{"compound": "HfTi2Te6", "space_group": "P-31m", "system": "atomically thin sheet, 4 layers", "method": "r2SCAN+SOC", "WF [eV]": 4.9}
{"compound": "beta-LiSn", "space_group": "I41/amd", "system": "(001) surface, 17.1 Å film", "method": "DFT (PBEsol)", "WF [eV]": 4.0}
{"compound": "Ti3Cu2", "space_group": "I4/mmm", "system": "(1 1 0) facet, 8.7 Å film", "method": "HSEsol", "WF [eV]": 4.4}
{"compound": "Sr2CaAg6", "space_group": "P6/mmm", "system": "(10-10) surface, 7.1 Å film", "method": "AM05", "remark": "doubtful", "WF [eV]": 2.8}